1. tetragonal (P42/nmc) ZrO2 with Ca on 6.25% of the cation sites and compensating vacancies on 3.12% of the O sites, clamped to the polar phase's (001) plane at +2% biaxial strain, in its own lowest orientation, one quasi-random Zr30Ca2O62 cell: r2SCAN+rVV10 (remark: the tetragonal cell is distorted, and is tetragonal only on average) effective coordination number of Ca 6.8, mean bond length of Ca 2.393 Å, effective coordination number of Zr 6.5, mean bond length of Zr 2.162 Å, effective coordination number of O 3.4, mean bond length of O 2.171 Å